First-principles data

PET-OMat-S (machine-learned potential) predicts that stannite Cu2MnSnS4 (space group I-42m) (-0.75% biaxial strain in the (100) plane) has an E_strained − E_unstrained of 0.457 meV/atom and a mean biaxial stress (tension positive) of -0.474 GPa.
DFT-PBEsol predicts that an atomically thin sheet of ordered W₀.₅Mo₀.₅S₂ (+0.75% in-plane biaxial strain) has an E_strained − E_unstrained of 1.561 meV/atom and an average in-plane stress (tensile positive) of 1.306 N/m.
MACE-MPA-0 (machine-learned potential) gives Ru₆Rh₇Co (space group P3m1) ((0001) plane strained biaxially by -2%) an E_strained − E_unstrained of 24.55 meV/atom and a mean biaxial stress (tension positive) of -14.91 GPa.
PET-OMAD-S (machine-learned potential) gives Al13Os4 (space group C2/m) (+3.6% shear strain between [001] and [010]) an E_strained − E_unstrained of 4.974 meV/atom and a stress in shear of 2.924 GPa.